{"formula": "Rh5Nb", "sg": "Cmmm", "xc": "r2SCAN meta-GGA", "bulk modulus [GPa]": 270}
{"formula": "AgIr2Y5", "sg": "I4/mcm", "xc": "r2SCAN meta-GGA", "Re εr at 633 nm wavelength": -5.4, "ε2 at 633 nm": 17}
{"formula": "InGeTe3", "sg": "P-31m", "xc": "r2SCAN shifted to the HSE06 gap + spin-orbit coupling", "RI (long-wavelength limit)": 3.45, "high-frequency relative permittivity": 11.9, "n at 589 nm": 4.15, "birefringence Δn at long wavelengths": 0.388, "Δn(589 nm)": 1.176, "threshold energy for direct absorption of 1 per micrometer [eV]": 1.39}
{"formula": "ordered MoSe0.5S1.5", "sg": "P-6m2", "xc": "r2SCAN+rVV10", "⟨q_Bader⟩(Mo) [e]": 1.25, "⟨q_Bader⟩(Se) [e]": -0.50, "⟨q_Bader⟩(S) [e]": -0.66}
{"formula": "Zr3Fe8Al", "sg": "P3m1", "xc": "r2SCAN meta-GGA", "remark": "metallic, and in good metals electrons carry most of the heat", "ratio of bulk to shear moduli (K/G)": 1.87, "longitudinal sound velocity vL [km/s]": 5.80, "sound velocity vT (shear mode) [km/s]": 3.24, "Debye sound velocity vD [km/s]": 3.61, "Debye temperature [K]": 442, "minimum lattice thermal conductivity [W/(m·K)]": 1.2}
{"formula": "Pd3MgLa2Ge4", "sg": "P-4m2", "xc": "r2SCAN meta-GGA", "4s orbital population per Ge atom (occupied states)": 1.4, "occupied Ge 4s band centre relative to EF [eV]": -8.60, "4p orbital population per Ge atom (occupied states)": 3.0, "occupied Ge 4p band centre relative to EF [eV]": -2.78}
{"formula": "Mg3K2Cl8", "sg": "C2/m", "xc": "r2SCAN+rVV10 shifted to the HSE06 gap", "RI (long-wavelength limit)": 1.62, "high-frequency relative permittivity": 2.61, "n at 589 nm": 1.63, "birefringence Δn at long wavelengths": 0.002, "Δn(589 nm)": 0.003, "V-number": 53}
{"formula": "ScPSe3S", "sg": "P-1", "xc": "r2SCAN+rVV10 shifted to the HSE06 gap", "calculated absorption onset relative to the band gap [eV]": 0.13, "threshold energy for direct absorption of 10 per micrometer [eV]": 2.88, "linear absorption coefficient (direct transitions, 589 nm) [per μm]": 0.52, "photovoltaic efficiency limit of a 0.5 μm film from direct optical transitions [%]": 18.0}
{"formula": "Li3AgN4O12", "sg": "R32", "xc": "r2SCAN meta-GGA", "E_hull [meV/atom]": 10, "atomisation energy per atom [eV/atom]": 3.88, "volumetric mass density [g cm⁻³]": 2.99}
{"formula": "AgIrSr3", "sg": "C2/m", "xc": "r2SCAN meta-GGA", "formation energy [eV/atom]": -0.22}
{"formula": "Ba2YbB2O6Cl", "sg": "P21/m", "xc": "r2SCAN meta-GGA", "electron density-of-states effective mass [m_e]": 9.0, "effective density of states for electrons at T = 300 K [cm^-3]": 6.7e+20, "energy difference from the first conduction band to the next with the same spin [eV]": 0.00, "absolute energy difference between the majority- and minority-spin conduction band edges [eV]": 3.67, "mh [m_e]": 6.3, "density of states effective mass of holes [m_e]": 4.1}
{"formula": "Co3Zn2O8", "sg": "P63mc", "xc": "r2SCAN+U", "ratio of bulk to shear moduli (K/G)": 2.58, "longitudinal sound velocity vL [km/s]": 6.90, "sound velocity vT (shear mode) [km/s]": 3.49, "Debye sound velocity vD [km/s]": 3.91, "Debye temperature [K]": 545, "minimum lattice thermal conductivity [W/(m·K)]": 1.7}
{"formula": "PdNbTiHf", "sg": "P4mm", "xc": "r2SCAN meta-GGA", "⟨q_Bader⟩(Hf) [e]": 1.02, "⟨q_Bader⟩(Ti) [e]": 1.02, "⟨q_Bader⟩(Nb) [e]": -0.58, "⟨q_Bader⟩(Pd) [e]": -1.46}
{"formula": "InTi2Sb3", "sg": "P-4m2", "xc": "r2SCAN meta-GGA", "⟨q_Bader⟩(Ti) [e]": 1.24, "⟨q_Bader⟩(In) [e]": -0.05, "⟨q_Bader⟩(Sb) [e]": -0.81}
{"formula": "PuCdNaCl6", "sg": "P-31c", "xc": "r2SCAN+rVV10 shifted to the HSE06 gap", "threshold energy for direct absorption of 1 per micrometer [eV]": 5.50, "calculated absorption onset relative to the band gap [eV]": 1.82, "threshold energy for direct absorption of 10 per micrometer [eV]": 6.16, "linear absorption coefficient (direct transitions, 589 nm) [per μm]": 0.00, "photovoltaic efficiency limit of a 0.5 μm film from direct optical transitions [%]": 0.0}
{"formula": "Sn3Ag3Sc2", "sg": "Pmmm", "xc": "r2SCAN meta-GGA", "unscreened plasma frequency [eV]": 4.00, "root-mean-square Fermi velocity [×10⁵ m/s]": 6.10, "ρλ [×10⁻¹⁶ Ω m²]": 20.9, "minimum unscreened plasma frequency [eV]": 3.73, "largest principal plasma frequency [eV]": 4.20, "ρ × λ (best axis) [×10⁻¹⁶ Ω m²]": 18.6}
{"formula": "AgScSb2", "sg": "P4/nmm", "xc": "r2SCAN meta-GGA", "3d orbital population per Sc atom (occupied states)": 1.9, "occupied Sc 3d band centre relative to EF [eV]": -1.97, "4d orbital population per Ag atom (occupied states)": 9.8, "occupied Ag 4d band centre relative to EF [eV]": -4.92, "5s orbital population per Sb atom (occupied states)": 1.7, "occupied Sb 5s band centre relative to EF [eV]": -9.46}
{"formula": "Bi2Zn2Sr", "sg": "Fmmm", "xc": "r2SCAN+rVV10", "⟨q_Bader⟩(Sr) [e]": 1.43, "⟨q_Bader⟩(Zn) [e]": -0.08, "⟨q_Bader⟩(Bi) [e]": -0.63}
{"formula": "Mg2In8Sn", "sg": "P4/mmm", "xc": "r2SCAN meta-GGA", "hyperbolic bandwidth [eV]": 0.00, "⟨ε2^inter⟩ (800–2500 nm)": 85}
{"formula": "La3Ni2Au2", "sg": "C2/m", "xc": "r2SCAN meta-GGA", "formation energy [eV/atom]": -0.64}
{"formula": "KMo2O2Cl6", "sg": "C2/m", "xc": "HSE06 hybrid DFT", "calculated band gap [eV]": 0.00}
{"formula": "Sn2Cu2ScLa", "sg": "P-3m1", "case": "119Sn Mössbauer spectroscopy", "xc": "r2SCAN meta-GGA", "δ(Sn) relative to CaSnO3 or SnO2 [mm/s]": 1.69, "nuclear quadrupole splitting of Sn [mm/s]": -0.23, "Sn-site Vzz [×10²¹ V/m²]": 2.77, "Sn quadrupolar asymmetry parameter ηQ": 0.00}
{"formula": "Bi2In8Ir", "sg": "P-1", "xc": "r2SCAN meta-GGA", "6s orbital population per Bi atom (occupied states)": 1.8, "occupied Bi 6s band centre relative to EF [eV]": -10.71, "6p orbital population per Bi atom (occupied states)": 3.1, "occupied Bi 6p band centre relative to EF [eV]": -2.56}
{"formula": "C9H11N3O2", "sg": "Cc", "xc": "HSE06 hybrid DFT", "calculated Eg^dir [eV]": 3.89, "calculated Eg^SOC [eV]": 3.84}
{"formula": "TiO", "sg": "P-62m", "xc": "r2SCAN+U", "remark": "metallic, and in good metals electrons carry most of the heat", "Wiedemann–Franz estimate of the electron thermal conductivity in r2SCAN at 300 K [W/(m·K)]": 29, "ratio of bulk to shear moduli (K/G)": 1.43, "longitudinal sound velocity vL [km/s]": 8.54, "sound velocity vT (shear mode) [km/s]": 5.14, "Debye sound velocity vD [km/s]": 5.69, "Debye temperature [K]": 774, "minimum lattice thermal conductivity [W/(m·K)]": 2.2, "experiment": "TiO (phase not stated): Debye temperature = 410 K"}
{"formula": "DyTbRb2S4", "sg": "P2/m", "xc": "r2SCAN+rVV10 shifted to the HSE06 gap", "RI (long-wavelength limit)": 2.16, "high-frequency relative permittivity": 4.65, "n at 589 nm": 2.26, "birefringence Δn at long wavelengths": 0.089, "Δn(589 nm)": 0.112, "V-number": 15}
{"formula": "InPd7P2Te2", "sg": "I4/mmm", "xc": "r2SCAN meta-GGA", "Re εr at 633 nm wavelength": -15, "ε2 at 633 nm": 25}
{"formula": "ordered Mn3Ga0.5Al0.5", "sg": "P4/mmm", "xc": "r2SCAN meta-GGA", "3d orbital population per Mn atom (occupied states)": 5.7, "occupied Mn 3d band centre relative to EF [eV]": -2.90, "4s orbital population per Ga atom (occupied states)": 1.4, "occupied Ga 4s band centre relative to EF [eV]": -7.13, "4p orbital population per Ga atom (occupied states)": 2.9, "occupied Ga 4p band centre relative to EF [eV]": -3.42}
{"formula": "NpIn2PbCl8", "sg": "P2/m", "xc": "r2SCAN+U", "Pb-site Vzz [×10²¹ V/m²]": -17.8, "Pb quadrupolar asymmetry parameter ηQ": 0.84, "In-site Vzz [×10²¹ V/m²]": 6.95, "In quadrupolar asymmetry parameter ηQ": 0.29, "In quadrupolar coupling magnitude [MHz]": 130, "highest In NQR frequency [MHz]": 21.5}
{"formula": "Sn3InCa3", "sg": "C2/m", "xc": "r2SCAN meta-GGA", "unscreened plasma frequency [eV]": 2.03, "root-mean-square Fermi velocity [×10⁵ m/s]": 3.39, "ρλ [×10⁻¹⁶ Ω m²]": 43.1, "minimum unscreened plasma frequency [eV]": 1.62, "largest principal plasma frequency [eV]": 2.24, "ρ × λ (best axis) [×10⁻¹⁶ Ω m²]": 36.4}
{"formula": "UCo2Ag2S6", "sg": "C2/m", "xc": "r2SCAN meta-GGA", "on-site magnetic moment m_Co [μ_B]": 0.47, "on-site magnetic moment m_U [μ_B]": 1.46}
{"formula": "Pd6MgTe", "sg": "P4/mmm", "xc": "r2SCAN meta-GGA", "mean Bader basin volume V_Bader of Mg [Å^3]": 5.5, "mean Bader basin volume V_Bader of Pd [Å^3]": 17.1, "mean Bader basin volume V_Bader of Te [Å^3]": 18.3}